With LAK, we obtain for HfZr$_{2}$C$_{2}$ (R$\bar{3}$m) a DOS within ~0.2 eV of E$_{F}$ of 0.417 states/eV per atom.